Within r²SCAN, the (10-17) face of rhombohedral Sm2Co5Ga2 (R-3m) is found to have a specific surface energy of 1.6 J/m².

Within r²SCAN, the (021) surface of La2Pd4Ga3 (Cmce) is found to have a specific surface energy of 1.1 J/m².